Simulation summary

PBEsol on r²SCAN geometries gives tantalum diffusing interstitially in tungsten silicide (WSi2) (space group I4/mmm, #139) (remark: not checked against measurements; may not be converged with the cell's size) a solution energy at the highest saddle point, relative to bulk Ta of 9.85 eV.

PBEsol on r²SCAN geometries gives cobalt diffusing interstitially in titanium diboride (TiB2) (space group P6/mmm, #191) (remark: not checked against measurements; may not be converged with the cell's size) a solution energy at the highest saddle point, relative to bulk Co of 7.12 eV.

RPBE on r²SCAN geometries gives Cu migration by the interstitial mechanism in MoSi2 (space group I4/mmm) (remark: not checked against measurements; may not be converged with the cell's size) a solution energy at the highest saddle point, relative to bulk Cu of 6.21 eV.

optB86b-vdW on r²SCAN geometries gives manganese diffusing interstitially in elemental tantalum (Ta) (space group Im-3m, #229) (remark: not checked against measurements; a lower path may be missing) a solution energy at the highest saddle point, relative to bulk Mn of 3.25 eV.

DFT (r2SCAN) predicts that ruthenium diffusing interstitially in hafnium diboride (HfB2) (space group P6/mmm, #191) (remark: not checked against measurements; may not be converged with the cell's size) has a solution energy at the highest saddle point, relative to bulk Ru of 12.15 eV.

optB86b-vdW on r²SCAN geometries predicts that silver diffusing interstitially in titanium (Ti) (space group P63/mmc, #194) (remark: not checked against measurements) has a solution energy at the highest saddle point, relative to bulk Ag of 3.25 eV and an energy of the true interstitial relative to the lowest-energy configuration, in which it occupies a host site of 0.50 eV.

optB86b-vdW on r²SCAN geometries predicts that Al migration by the interstitial mechanism in ZrB2 (space group P6/mmm) (remark: not checked against measurements; may not be converged with the cell's size; a lower path may be missing) has a solution energy at the highest saddle point, relative to bulk Al of 12.02 eV.